Simulation summary

Compound, Symmetry, Case, Method, Bader charge of the Gd atom (defect charge 0) [e]
GaAl3P4, P-43m, "Gd on Ga's site, an ordered alloy", r2SCAN meta-GGA, 1.73